DFT results

Within DFT-r2SCAN, RuGe (space group F-43m) is found to have an energy relative to the P213 structure of 743.2 meV/atom.

MgPt (space group R3̄m) was studied in WC (remark: doubtful: it includes the strain energy of another functional's geometry), where its energy relative to the P213 structure equals 131.2 meV/atom.

B2 NiAl was studied in EAM (force field), where its energy relative to the P213 structure equals -115.7 meV/atom.

RuSi (space group P6₃/mmc) (started as wurtzite) was studied in rSCAN (remark: doubtful: it includes the strain energy of another functional's geometry), where its energy relative to the P213 structure equals 617.9 meV/atom.

CoSi (space group P6₃/mmc) was studied in TPSS (remark: doubtful: it includes the strain energy of another functional's geometry), where its energy relative to the P213 structure equals 316.0 meV/atom.

B2 FeSi was studied in DFT-r2SCAN (remark: doubtful: it includes the strain energy of another functional's geometry), where its energy relative to the P213 structure equals 12.97 meV/atom.

CsCl-type RuAl was studied in PET-OMat-S (machine-learned potential), where its energy relative to the P213 structure equals -171.1 meV/atom.

Within PW91, NiSi (space group Fm3̄m) (remark: doubtful: it includes the strain energy of another functional's geometry) is found to have an energy relative to the P213 structure of 388.5 meV/atom.